First-principles data

Formula	Case	Functional	Remark	Result
amorphous In-Ga-Zn oxide (In:Ga:Zn = 1:1:2)	O atom (bonded to 1 In, 1 Ga and 2 Zn; 2.59 Å from the defect) at interstitial H (charge +1; as a hydroxyl; nearest metals Zn at 2.4 Å, In at 2.6 Å, In at 2.7 Å, Zn at 2.9 Å and Zn at 3.0 Å)	HSE06 on r²SCAN geometries	such values missed their lab check; a learned potential made the glass	NQCC C_Q for ¹⁷O 2.02 MHz
gallium zinc oxide (amorphous, 5 Ga per 1 Zn)	O atom (bonded to 3 Ga and 1 Zn at 1.96 to 2.08 Å), melt-quench model no. 3, without defects	r²SCAN with semicore states	such values missed their lab check; a learned potential made the glass	NQCC C_Q for ¹⁷O 1.89 MHz
indium gallium oxide (amorphous, 1 In per 2 Ga)	O atom (bonded to 3 Ga; 3.57 Å from the defect) at interstitial H (charge +1; as a hydroxyl; nearest metals Ga at 2.3 Å, Ga at 2.4 Å, In at 2.8 Å, Ga at 3.0 Å and Ga at 3.0 Å)	DFT-r2SCAN	such values missed their lab check; a learned potential made the glass	NQCC C_Q for ¹⁷O 5.34 MHz; electric field gradient asymmetry parameter 0.46
indium gallium oxide (amorphous, 1 In per 5 Ga)	O atom (bonded to 1 In and 2 Ga at 1.88 to 2.08 Å), melt-quench model no. 8, without defects	LAK on r²SCAN geometries	such values missed their lab check; a learned potential made the glass	NQCC C_Q for ¹⁷O 5.85 MHz
gallium zinc oxide (amorphous, 1 Ga per 2 Zn)	O atom (bonded to 1 Ga and 3 Zn at 1.88 to 2.06 Å), melt-quench model no. 6, without defects	LAK on r²SCAN geometries	such values missed their lab check; a learned potential made the glass	NQCC C_Q for ¹⁷O -1.89 MHz
amorphous In-Ga-Zn oxide (In:Ga:Zn = 1:3:2)	O atom (bonded to 1 Ga and 3 Zn; 2.64 Å from the defect) at interstitial H (charge -1; as a hydroxyl; nearest metals Zn at 2.4 Å, Zn at 2.4 Å, Zn at 2.4 Å, Ga at 2.6 Å and In at 2.7 Å)	HSE06 on r²SCAN geometries	such values missed their lab check; a learned potential made the glass; metals trap two of the electrons, and in HSE06 such forms are almost never as stable as charge +1; includes a lasting rearrangement of the glass	NQCC C_Q for ¹⁷O -1.35 MHz
amorphous In-Ga-Zn oxide (In:Ga:Zn = 10:1:1)	O atom (bonded to 2 In, 1 Ga and 1 Zn; 2.55 Å from the defect) at interstitial H (charge -1; as H on metal; nearest metals Zn at 1.9 Å, Ga at 2.0 Å, In at 2.1 Å, In at 3.1 Å and In at 3.1 Å)	DFT-r2SCAN	such values missed their lab check; a learned potential made the glass; usually not the lowest form at this charge	NQCC C_Q for ¹⁷O 3.55 MHz; electric field gradient asymmetry parameter 0.29
gallium zinc oxide (amorphous, 2 Ga per 1 Zn)	O atom (bonded to 3 Ga; 3.20 Å from the defect) at an O vacancy holding one H (charge +1; as H on metal; the missing O was bonded to 2 Ga and 1 Zn; nearest metals Ga at 1.8 Å, Zn at 2.1 Å, Ga at 2.7 Å, Ga at 3.6 Å and Ga at 3.6 Å)	LAK on r²SCAN geometries	such values missed their lab check; a learned potential made the glass	NQCC C_Q for ¹⁷O 4.83 MHz
amorphous In-Ga-Zn oxide (In:Ga:Zn = 2:3:1)	O atom (bonded to 1 In and 2 Ga; 3.26 Å from the defect) at an O vacancy (charge 0; the missing O was bonded to 2 Ga and 1 Zn; nearest metals Ga at 1.5 Å, Zn at 1.8 Å, In at 2.5 Å, Ga at 3.0 Å and Zn at 3.2 Å)	HSE06 on r²SCAN geometries	such values missed their lab check; a learned potential made the glass	NQCC C_Q for ¹⁷O 4.30 MHz
gallium zinc oxide (amorphous, 1 Ga per 1 Zn)	O atom (bonded to 1 Ga and 3 Zn; 3.17 Å from the defect) at interstitial H (charge -1; as a hydroxyl; nearest metals Zn at 2.2 Å, Zn at 2.3 Å, Zn at 2.4 Å, Zn at 2.5 Å and Zn at 2.8 Å)	HSE06 on r²SCAN geometries	such values missed their lab check; a learned potential made the glass; metals trap two of the electrons; includes a lasting rearrangement of the glass	NQCC C_Q for ¹⁷O -4.72 MHz
Ga₂O₃ (amorphous)	O atom (bonded to 3 Ga; 3.25 Å from the defect) at an O vacancy (charge +2; the missing O was bonded to 3 Ga; nearest metals Ga at 1.6 Å, Ga at 2.5 Å, Ga at 2.7 Å, Ga at 3.2 Å and Ga at 3.3 Å)	DFT-r2SCAN	such values missed their lab check; a learned potential made the glass	NQCC C_Q for ¹⁷O 5.29 MHz; electric field gradient asymmetry parameter 0.35
amorphous multicomponent oxide with In, Ga and Zn cations in a mole ratio of 3:1:2	O atom (bonded to 2 In and 2 Zn; 3.89 Å from the defect) at interstitial H (charge -1; as H on metal; nearest metals Zn at 1.6 Å, Zn at 1.8 Å, Zn at 3.0 Å, Zn at 3.6 Å and Ga at 3.7 Å)	HSE06 on r²SCAN geometries	such values missed their lab check; a learned potential made the glass; usually not the lowest form at this charge; includes a lasting rearrangement of the glass; the sign means little, as η is near 1	NQCC C_Q for ¹⁷O 1.82 MHz
amorphous multicomponent oxide with In, Ga and Zn cations in a mole ratio of 2:1:3	O atom (bonded to 1 Ga and 3 Zn; 2.52 Å from the defect) at interstitial H (charge -1; as H on metal; nearest metals Zn at 1.7 Å, In at 1.8 Å, Zn at 2.7 Å, Zn at 2.8 Å and Zn at 3.0 Å)	HSE06 on r²SCAN geometries	such values missed their lab check; a learned potential made the glass; usually not the lowest form at this charge; includes a lasting rearrangement of the glass; the sign means little, as η is near 1	NQCC C_Q for ¹⁷O 2.04 MHz
amorphous multicomponent oxide with In, Ga and Zn cations in a mole ratio of 1:4:1	O atom (bonded to 2 Ga and 1 Zn; 3.70 Å from the defect) at an O vacancy holding one H (charge +1; as H on metal; the missing O was bonded to 2 Ga and 1 Zn; nearest metals Ga at 1.9 Å, Ga at 1.9 Å, Zn at 2.3 Å, Zn at 3.6 Å and Zn at 3.7 Å)	LAK on r²SCAN geometries	such values missed their lab check; a learned potential made the glass	NQCC C_Q for ¹⁷O 5.18 MHz
indium zinc oxide (amorphous, 2 In per 1 Zn)	O atom (bonded to 2 In and 1 Zn; to 3 In and 1 Zn without the defect; 3.10 Å from the defect) at an O vacancy (charge +2; the missing O was bonded to 3 In; nearest metals In at 2.3 Å, In at 2.7 Å, In at 2.8 Å, Zn at 2.9 Å and Zn at 3.0 Å)	LAK on r²SCAN geometries	such values missed their lab check; a learned potential made the glass; includes a lasting rearrangement of the glass	NQCC C_Q for ¹⁷O 3.54 MHz
amorphous In-Ga-Zn oxide (In:Ga:Zn = 3:2:1)	O atom (bonded to 3 Ga; 3.07 Å from the defect) at an O vacancy (charge 0; the missing O was bonded to 1 In, 1 Ga and 1 Zn; nearest metals Zn at 2.1 Å, In at 2.3 Å, Ga at 2.5 Å, Ga at 2.6 Å and Zn at 3.2 Å)	LAK on r²SCAN geometries	such values missed their lab check; a learned potential made the glass	NQCC C_Q for ¹⁷O 5.32 MHz